Simulation summary

| compound | space group | method | VRH shear modulus G [GPa] | Young's modulus (Voigt–Reuss–Hill average) [GPa] | elastic modulus C11 [GPa] | elastic modulus C12 [GPa] | elastic modulus C13 [GPa] | elastic modulus C33 [GPa] |
|---|---|---|---|---|---|---|---|---|
| Hf4CoPd | P4/mmm | MACE-MPA-0 (machine-learned potential) | 53.32 | 140.6 | 204.5 | 70.05 | 106.9 | 187.8 |